Computed values

PET-OMat-S+D3(BJ) (machine-learned potential) run on hexagonal La2O3 [P-3m1], -1.6% biaxial strain in the (0001) plane finished: strain energy = 6.168 meV per atom, average of the two in-plane principal stresses (tension taken as positive) = -3.749 GPa
DFT (PBEsol) run on Ge3Si7 [Imm2], +1.6% (001) biaxial strain, out-of-plane dimension fixed (remark: doubtful) finished: strain energy = 6.487 meV per atom
MACE-MPA-0 (machine-learned potential) run on InGa2AlO6 [R3], +2% axial strain in the [0001] direction finished: strain energy = 3.110 meV per atom, uniaxial stress σ (positive in tension) = 4.850 GPa
PBE+D3(BJ) run on WSeTe [P6_3mc], +0.75% (0001) biaxial strain finished: strain energy = 1.468 meV per atom, average of the two in-plane principal stresses (tension taken as positive) = 1.413 GPa
DFT (PBEsol) run on YLu2F9 [P-3m1], [11-20] axis strained by +3%, remaining dimensions unchanged finished: strain energy = 4.886 meV per atom, uniaxial stress σ (positive in tension) = 4.425 GPa
EAM (force field) run on PdAu [R-3m], +2.4% (0001) biaxial strain, out-of-plane dimension fixed finished: strain energy = 20.01 meV per atom, average of the two in-plane principal stresses (tension taken as positive) = 7.864 GPa
PET-OMat-S (machine-learned potential) run on Ga4AlAs5 [I-4], -1.6% biaxial strain in the (001) plane finished: strain energy = 4.144 meV per atom, average of the two in-plane principal stresses (tension taken as positive) = -1.752 GPa
DFT (PBEsol) run on BaTeF6 [Fdd2], -2% axial strain in the [010] direction finished: strain energy = 1.737 meV per atom, uniaxial stress σ (positive in tension) = -1.492 GPa
PET-OMAD-S (machine-learned potential) run on Hf3TiN4 [Pm-3m], +3% (001) biaxial strain, out-of-plane dimension fixed finished: strain energy = 35.53 meV per atom, average of the two in-plane principal stresses (tension taken as positive) = 16.48 GPa
DFT (PBE) run on Sr2GaNbO6 [P4/mmm], +2.4% shear, axes [100] and [001] finished: strain energy = 2.055 meV per atom, tangential stress = 2.110 GPa
rigid-ion Morse (force field) run on TiSn2Si3O12 [P2], +1% (100) biaxial strain finished: strain energy = 0.441 meV per atom, average of the two in-plane principal stresses (tension taken as positive) = 0.426 GPa
DFT-LDA run on HfZrCl8 [P2], -1% (100) biaxial strain finished: strain energy = 0.619 meV per atom, average of the two in-plane principal stresses (tension taken as positive) = -0.416 GPa
PET-OMat-S+D3(BJ) (machine-learned potential) run on NaCuH2S2 [Pccm], +1% (010) biaxial strain (remark: doubtful: it relaxed to a cell whose proportions differ from the given one's by over 8%) finished: strain energy = 0.337 meV per atom, average of the two in-plane principal stresses (tension taken as positive) = 0.347 GPa
GFN1-xTB (tight binding) run on InGa2N3 [P3m1], -1% biaxial strain in the (0001) plane finished: strain energy = 1.617 meV per atom, average of the two in-plane principal stresses (tension taken as positive) = -1.847 GPa
DFT (PBE) run on TaNbP2 [Imm2], [010] axis strained by +1%, remaining dimensions unchanged finished: strain energy = 1.602 meV per atom, uniaxial stress σ (positive in tension) = 3.342 GPa
DFT (PBE) run on Co2GeSi [P21], +4.5% shear strain between [001] and [010] finished: strain energy = 7.504 meV per atom, tangential stress = 4.550 GPa
DFT (PBE) run on ZrTiO4 [P2/c], +2% (010) biaxial strain finished: strain energy = 5.938 meV per atom, average of the two in-plane principal stresses (tension taken as positive) = 3.607 GPa
MACE-MPA-0 (machine-learned potential) run on rutile-type VF2, +0.5% (001) biaxial strain finished: strain energy = 0.213 meV per atom, average of the two in-plane principal stresses (tension taken as positive) = 0.515 GPa
PET-MAD-S 1.6 (machine-learned potential) run on Pd6Ge2Si [P-6], -3.6% biaxial strain in the (0001) plane finished: strain energy = 13.44 meV per atom, average of the two in-plane principal stresses (tension taken as positive) = -4.467 GPa
DFT (PBE) run on In2Ga3As5 [R3m], +2% (0001) biaxial strain finished: strain energy = 7.191 meV per atom, average of the two in-plane principal stresses (tension taken as positive) = 2.189 GPa
MACE-MPA-0 (machine-learned potential) run on Ti2CN [Cmmm], +4.5% shear, axes [100] and [010] finished: strain energy = 13.41 meV per atom, tangential stress = 9.758 GPa
PET-OMAD-S (machine-learned potential) run on YSc3InN5 [Cm], -1.5% biaxial strain in the (010) plane, other dimensions held finished: strain energy = 7.924 meV per atom, average of the two in-plane principal stresses (tension taken as positive) = -7.250 GPa
PET-OMat-S (machine-learned potential) run on A-type Lu2O3 [P-3m1], -0.75% (0001) biaxial strain finished: strain energy = 1.438 meV per atom, average of the two in-plane principal stresses (tension taken as positive) = -2.475 GPa
PET-OMAD-S (machine-learned potential) run on orthorhombic MoGe2, +2.4% axial strain in the [100] direction finished: strain energy = 5.369 meV per atom, uniaxial stress σ (positive in tension) = 4.779 GPa